scalar-relativistic r2SCAN predicts that the Pd + Te system (two neutral atoms in free space) (lowest-energy electronic solution found) has an energy of the highest occupied orbital at an internuclear distance of 0.35 Å of -4.28 eV, an energy of the highest occupied orbital at an internuclear distance of 0.4 Å of -4.72 eV, an energy of the highest occupied orbital at an internuclear distance of 0.45 Å of -5.08 eV, an energy of the highest occupied orbital at an internuclear distance of 0.5 Å of -6.03 eV, an energy of the highest occupied orbital at an internuclear distance of 0.6 Å of -4.94 eV and an energy of the highest occupied orbital at an internuclear distance of 0.7 Å of -3.87 eV.

r2SCAN+rVV10 with HSE06 band edges gives Ca_W in 2H-tungsten disulfide (using elemental reference phases for the atomic chemical potentials) (remark: not checked against measurements) a formation energy with the Fermi level at midgap of 2.07 eV and a thermodynamically stable charge state at E_F = E_VBM + E_g/2 of -1 e.

r2SCAN+rVV10 predicts that scandium-doped wurtzite AlN (45.8% of cation sites) (stress-free, Al26Sc22N48 SQS supercell, one configuration) has an average Born effective charge of Al perpendicular to the c axis of 2.67 e, a mean Z*_zz of Al (z ∥ c) of 2.84 e, an average Born effective charge of Sc perpendicular to the c axis of 3.04 e, a mean Z*_zz of Sc (z ∥ c) of 3.25 e, an average Born effective charge of N perpendicular to the c axis of -2.84 e and a mean Z*_zz of N (z ∥ c) of -3.03 e.

RPBE on r2SCAN geometries predicts that the antiphase boundary on (112) in FeAl (Pm-3m) (with a shift of 1/2[11-1]) (remark: the same calculation in r2SCAN missed its lab check) has a fault energy per unit area of 490 mJ/m².

RPBE//r2SCAN+rVV10 gives the reaction Cu(tfac)* + H* (on O) → Cu vacancy holding 1 H + Cu(tfac)(g) (tfac = trifluoroacetylacetonate) at a top Cu atom (originally bonded to 1 O) on (111)-oriented Cu2O with a clean surface (1.24 nm² supercell) (remark: not checked against measurements; its electronic state is in doubt) an E_des(etch product) of 0.94 eV.

ωB97M(2) with measured sublimation enthalpies and rev-vdW-DF2's formation energy of the solid predicts that the reaction 7 Al(CH3CH(CH2)CH3)3(g) + Ti(N(CH3)2)4(g) → Al3Ti(s) + 4 Al(CH3CH(CH2)CH3)2(N(CH3)2)(g) + 13/2 CH3CH(CH3)CH3(g) + 13/2 CH3C(CH2)CH3(g) (remark: the same calculation in ωB97M-V missed its lab check) has a change in enthalpy on reaction, ΔH, at 298 K of -1.39 eV.

ωB97M-V/SMD//B3LYP-D4 gives the Zr(OH)3-NHZr(OH)3 + H2O2 reaction (aq, Zr–N cleavage, O–O retained, cluster model of oxidized Zr nitride surface) (explicit solvation by 3 further H2O, 1 mol dm⁻³ etchant, mechanism in which the metal first coordinates the new ligand) (remark: this method missed its lab check; includes the metal's uptake of water; the metal may hold too few waters; forms with a further bridge, which can be much lower, were left out) an electronic energy of the post-reactive complex measured from the reactants at infinite separation of -263.5 kJ mol⁻¹.

transition-state theory on ωB97M-V//r2SCAN+rVV10 predicts that tetrakis(dimethylamido)hafnium adsorbed on a full inhibitor layer of pivalic acid (bound by tBuCOOH + NH2* → C5H9O2* + NH3; 3.4 per nm²) on non-crystalline Si3N4 with 4.3 surface NH2 and 4.3 surface NH per square nanometer (supercell area 1.16 nm², p_gas = 10 Pa) (remark: not checked against measurements; one patch of a glass that a learned potential made; the slab has a lower form; with estimated vibrations) has a log10 of the fractional coverage of physisorbed or chemisorbed intact molecules in equilibrium with the gas at 250 °C, not counting reactions of -8.8.

DD-r2SCAN predicts that N_O in baddeleyite-type hafnia (global-minimum configuration found for each charge state) (remark: not checked against measurements) has a relaxation volume in charge state -1 with the Fermi level at the valence band maximum of 3.6 Å3, a relaxation volume in charge state -1 with the Fermi level at the conduction band minimum of 2.3 Å3, a biaxial strain coefficient of the formation energy ((001) plane, tensile strain positive) in charge state -1, Fermi energy at the valence-band maximum of -58 meV/% and a dE^f/dε under [100] uniaxial tension, charge state -1, E_F = E_V of -64 meV/%.

r2SCAN predicts that annealed fcc Cu(111) surface with 4.5 randomly deposited Cl atoms per nm² (sample-averaged (N = 2), 89 Å² surface area per cell) has an average Cu–Cl bond length between deposited atoms and the substrate of 2.37 Å.

harmonic transition-state theory on RPBE//rev-vdW-DF2 predicts that CH2N* → HCN* + H* on Ru(10-15) has a log10 k_fwd (s⁻¹) at 200 °C of 11.0, a log10 k_fwd (s⁻¹) at 300 °C of 11.4, a log10 k_fwd (s⁻¹) at 400 °C of 11.7 and a base-10 logarithm of the per-site reverse rate constant in s⁻¹ at 300 °C and unit coverages of 6.1.

LDA gives monoclinic (P21/c) ZrO2 with Al on 6.25% of the cation sites, Y on 6.25% of the cation sites and compensating vacancies on 3.12% of the O sites (stress-free, one quasi-random Zr28Al2Y2O62 cell) (remark: not checked against measurements) a one third of the trace of the optical dielectric tensor of 5.06.

r2SCAN predicts that an O vacancy near the interface of Al2O3 on GaN(0001) (1.1 Å into the amorphous Al2O3 from interface 2, the N face, (000-1), of GaN against Al2O3, total charge 0, reaction: among the atoms of the O vacancy + H2, a step that breaks O-Al, Al-O, Al-Al, Al-H and O-H and forms Al-O, Al-H, Al-H, Al-O, Al-H, Al-O and Al-H) (remark: one path at one site in one model; the start differs between HSE06 and r2SCAN; not checked against measurements) has a reaction energy (negative = exothermic) of -2.05 eV.

r2SCAN+rVV10 gives a freestanding (100)-oriented Hf0.5Zr0.5O2 thin film 6 cation layers thick, cut from the ferroelectric orthorhombic Pca2_1 phase (polar c axis, alternating Hf and Zr planes, 2 O adsorbed as peroxide on each surface per 26 Å² cell) (remark: not checked against measurements) a mean bond length of peroxide O bound to 2 cations (at the polarization's positive face) of 2.13 Å and a mean Bader charge of peroxide O bound to 2 cations (at the polarization's positive face) of -0.69 e.

rev-vdW-DF2 predicts that the reaction Ta(N(CH3)2)3(NH)* + H* → Ta(N(CH3)2)2(NH)* + HN(CH3)2* on N-terminated ε-TaN(10-11) (remark: this method missed its lab check; the saddle is only one stage's, and another may be higher; a much lower path may exist; DFT didn't follow the whole path) has an energy barrier measured from the isolated adsorbed reactants of 1.97 eV.

r2SCAN-D4/SMD//B3LYP-D4 gives H3PO4-promoted hydrolytic cleavage of the Si–O bond of Si(NH2)2(OH)-OSiH3 (a cluster representing silicon oxynitride) in water (plus 3 explicit H2O, etchant conc. 1 M, proceeding associatively) (remark: this method missed its lab check) a free energy of the adduct INT4 relative to the isolated reactants at 25 °C of -57.9 kJ mol⁻¹, a Gibbs free energy of the fifth transition state (Si–O bond cleavage) relative to the separated reactants at 25 °C of -26.4 kJ mol⁻¹, a Gibbs free energy at 25 °C of adduct intermediate Int5 referenced to the infinitely separated reactants of -60.9 kJ mol⁻¹, a Gibbs energy of the sixth transition state relative to the separated reactants (Si-O forms, 25 °C) of -13.9 kJ/mol, a Gibbs free energy change ΔG from the free reactants to the 6th intermediate (adduct) at 25 °C of -45.8 kJ mol⁻¹ and a relative Gibbs energy of adduct IM7 at 25 °C (separated reactants = 0) of -36.6 kJ mol⁻¹.